crystal	symmetry	case	functional	result
Nb₄Ru₂Co₃Pt₃	R3̄m, #166	2 + 2 superlattice	DFT-r2SCAN	magnetization M 0.54 μ_B/atom
Ti₆SnPb	P3̄, #147	3 + 3 superlattice	rMS-RPBEl	density of states within about 0.4 eV of the Fermi energy 1.407 states/eV per atom